First-principles data

Within EAM (force field), CoAg (P4/nmm) (remark: without LO-TO splitting) is found to have a highest phonon wavenumber at q = 0 (without LO–TO splitting) of 257 cm^-1.

3C-aluminum nitride ((111) in-plane biaxial strain of -2%) was studied in r2SCAN meta-GGA, where its lowest optical phonon frequency at Γ (imaginary shown as negative) equals 684.2 cm^-1.

Within r2SCAN meta-GGA, NbSiC2 (P63mc) is found to have an electronic density of states near the Fermi level (within about 0.2 eV) of 0.410 states/eV per atom.

Cs2LiSbI6 (Fm-3m) (-1.5% biaxial strain in the (001) plane) was studied in GGA-PBEsol, where its calculated lowest direct band-gap energy E_dir equals 2.107 eV.

Mo2SSe3 (P3m1) was studied in PBE+D3(BJ), where its direction-averaged hole mass mh (harmonic mean) equals 1.128 m₀.

MgZnO2 (P3m1) ((0001) in-plane biaxial strain of +1%) was studied in MACE-MPA-0 (machine-learned potential), where its mean atomic volume equals 12 Å3/atom.

Within MACE-MPA-0 (machine-learned potential), RbVF3 (Pm-3m) is found to have a Voigt–Reuss–Hill shear modulus of 40.22 GPa, a Hill Young's modulus EH of 100.4 GPa, a VRH Poisson's ratio of 0.248, a longitudinal sound velocity vl (polycrystalline) of 5.392 km s⁻¹, an aggregate shear-wave velocity VS of 3.122 km s⁻¹ and a Debye temperature (elastic) of 413.2 K.

Mn2FeCo (Pmm2) (-2% uniaxial strain along [001]) was studied in GGA-PBE (remark: doubtful), where its a equals 2.486 Å, its cell parameter along the b axis equals 3.936 Å, its c equals 4.217 Å, its D_calc equals 9.042 g cm⁻³, its average nearest-neighbor distance ⟨dNN⟩ equals 2.418 Å and its shortest Mn nearest-neighbour distance equals 2.415 Å.

Within PBE0@PBE, Ge2BiSb3Te8 (Pm) ((001) in-plane biaxial strain of -2%) (remark: doubtful: the step to a band edge, which was taken from another method's bands, may not hold here) is found to have a calculated bandgap energy of 0.9 eV.

AlCu (R-3m) (lattice fixed to that of NiCu) was studied in GGA-PBEsol, where its average nearest-neighbor distance ⟨dNN⟩ equals 2.477 Å and its mean Al-site bond distance (CN = 12) equals 2.484 Å.

Within HSE06@PBE, InGa3Se3S (P3m1) ((0001) in-plane biaxial strain of +1%) is found to have a calculated bandgap energy of 1.2 eV.

Within GGA-PBE, MnFe2CoNi8 (C2/m) (+1% uniaxial strain along [100]) is found to have a mean atomic volume of 11 Å3/atom.